Computed values

Ir-Co-Pt compound Ir2CoPt (P4mm), rhodium on the cobalt site (RhCo), 1/8 substitution
functional: SevenNet-l3i5 (machine-learned potential)
ΔE_sub: 0.10 eV

Mg-Ag-Zn compound Mg5Ag5Zn2 (C2/m), tin on the zinc site (SnZn), 1/6 substitution
functional: DFT-PBEsol
ΔE_sub: -0.21 eV

ordered PtSe1.2Te0.8 (P-3m1), gallium on the platinum site (GaPt) (next to 3 Se and 3 Te), 1/20 substitution
functional: rVV10
ΔE_sub: 0.04 eV

lanthanum yttrium aluminum carbide (LaY2AlC) (P2/m), zirconium on the lanthanum site (ZrLa), 1/6 substitution
functional: DFT-r2SCAN
ΔE_sub: -0.62 eV

tantalum silicide (Ta2Si) (I4/mcm), lead on the silicon site (PbSi), 1/8 substitution
functional: optB88-vdW
remark: doubtful: it includes the strain energy of another functional's geometry
ΔE_sub: 4.76 eV

Ga5As3Se3 (Pmm2), germanium on the arsenic site (GeAs) (site 1 of 2), 1/12 substitution
functional: DFT-PBEsol
ΔE_sub: 1.05 eV

La-Ni-Bi compound LaNiBi (P63/mmc), lead on the bismuth site (PbBi), 1/12 substitution
functional: DFT-r2SCAN
ΔE_sub: 0.67 eV

delafossite ScCuO2 (R-3m), La substituting for Sc, 1 in 13
functional: r2SCAN+rVV10
ΔE_sub: 1.50 eV

zirconium silicide (Zr10Si7) (P-31m), gallium on the silicon site (GaSi) (6-fold site), 1/21 substitution
functional: BEEF-vdW
remark: doubtful: it includes the strain energy of another functional's geometry
ΔE_sub: 1.05 eV

Sr-Ca-Mg compound SrCa8Mg4 (C2/m), tantalum on the calcium site (TaCa) (14-fold site), 1/16 substitution
functional: DFT (LDA)
remark: doubtful: it includes the strain energy of another functional's geometry
ΔE_sub: 3.54 eV

chalcopyrite ZnSiP2 (I-42d), nickel on the zinc site (NiZn), 1/8 substitution
functional: PET-OMat-S (machine-learned potential)
ΔE_sub: 0.77 eV

ordered Sn0.5Ge0.5S0.125Se0.875 (Pm), bromine on the selenium site (BrSe) (site 5 of 5), 1/14 substitution
functional: rVV10
ΔE_sub: 0.15 eV

MgZn3Se3Te (P3m1), Sb substituting for Te, 1 in 4
functional: r2SCAN+D4
remark: doubtful: it includes the strain energy of another functional's geometry
ΔE_sub: 1.51 eV

NbS (P3m1), Cr substituting for Nb, 1 in 18
functional: DFT-PBEsol
ΔE_sub: 1.22 eV

Nb-Mo-Ru compound NbMoRu6 (P4/mmm), tungsten on the niobium site (WNb), 1/4 substitution
functional: DFT-r2SCAN
ΔE_sub: 0.54 eV

SnSb2Te4 (R-3m), Ti substituting for Sb, 1 in 8
functional: optB88-vdW
remark: doubtful: it includes the strain energy of another functional's geometry
ΔE_sub: -0.98 eV

La2Pd3IrSn4 (C222), In substituting for Pd (4-fold site), 1 in 9
functional: optB88-vdW
remark: doubtful: it includes the strain energy of another functional's geometry
ΔE_sub: 1.36 eV

titanium cobalt silicide (TiCoSi) (P-62m), cadmium on the silicon site (CdSi) (next to 3 Co and 6 Ti), 1/9 substitution
functional: DFT-HSE06
ΔE_sub: 4.16 eV

ordered HgS0.5Se0.25Te0.25 (Pmm2), chlorine on the selenium site (ClSe), 1/4 substitution
functional: SevenNet-0 (machine-learned potential)
ΔE_sub: -0.74 eV

cubic perovskite SrFeO3 (Pm-3m), Ga substituting for Fe, 1 in 7
functional: DFT-PBEsol
ΔE_sub: -0.43 eV

β-WB (Cmcm), carbon on the boron site (CB), 1/14 substitution
functional: DFT-r2SCAN
ΔE_sub: 2.94 eV

Ge5Si7 (Pm), antimony on the germanium site (SbGe) (site 1 of 5), 1/10 substitution
functional: PET-OMAD-S (machine-learned potential)
ΔE_sub: 0.84 eV

Si4CGe3 (Pmm2), tin on the carbon site (SnC), 1/4 substitution
functional: DFT-r2SCAN
ΔE_sub: -0.48 eV

PdSe (P42/m), Be substituting for Pd (site 1 of 3), 1 in 16
functional: DFT-PBEsol
ΔE_sub: 0.18 eV